DFT results

At the HISS level, Al on Hf's site near the interface of monoclinic HfO2(001) on amorphous SiO2 (distance from interface 2 into m-HfO$_{2}$: 0.6 Å, site bonded to 7 oxygen atoms) (remark: one site in one model; shallow levels aren't counted) shows a most stable charge state for E$_{F}$ at the valence band maximum of monoclinic HfO$_{2}$ of 1 e and an equilibrium charge state q for E$_{F}$ at the monoclinic HfO$_{2}$ CBM of -1 e.